Simulation summary

A neutral gold vacancy defect in monoclinic As₂AuCs₄Cu in C2/m (32-atom supercell, referenced to the pure elements) was studied in WC (remark: doubtful: it includes the strain energy of another functional's geometry), where its E_form equals 1.4 eV.
Within HSE, a neutral barium vacancy defect in tetragonal Ba₂Cu₄Sb₃Sn in P4̄m2 (30-atom supercell, referenced to the pure elements) (remark: doubtful: it includes the strain energy of another functional's geometry) is found to have an E_form of 4.1 eV.
A neutral copper vacancy defect in rhombohedral BaCu in R3̄m (in the barium-rich limit, using a cell of 28 atoms) was studied in GGA-PBEsol, where its E_form equals 0.4 eV.
Within MS-B86bl, a neutral Ta vacancy in Ta2NbO6 in P42/mnm (36-atom cell, from the pure elements) (remark: doubtful: it includes the strain energy of another functional's geometry) is found to have an E_form of 0.9 eV.
A neutral Ag vacancy in Rb5AgSb2 in R-3m (32-atom cell, from the pure elements) was studied in PBEsol+D3(BJ) (remark: doubtful: it includes the strain energy of another functional's geometry), where its E_form equals 0.9 eV.
A neutral strontium-on-calcium antisite in tetragonal CaCu₂Sr₂ in P4/mbm (30-atom supercell, referenced to the pure elements) was studied in PET-OMat-S (machine-learned potential), where its E_form equals 0.1 eV.
A neutral phosphorus-on-arsenic antisite (site 2 of 2) in monoclinic AsIn₃PSb in Pm (24-atom supercell, referenced to the pure elements) was studied in SevenNet-0 (machine-learned potential), where its E_form equals 0.1 eV.
Within optPBE-vdW, a neutral Ba vacancy (next to 6 As and 6 Au) in Ba3Au2Zn2As4 in P-3m1 (33-atom cell, from the pure elements) (remark: doubtful: it includes the strain energy of another functional's geometry) is found to have an E_form of 3.7 eV.